First-principles data

## Ti3H (R-3m, rhombohedral)
r2SCAN results
net magnetization: 0.00 Bohr magnetons per atom

## α-lithium gallate
an optimally tuned hybrid (PBE-based, with a spin-orbit correction) results
calculated smallest vertical gap minus fundamental gap at the optimally tuned hybrid level: 0.20 eV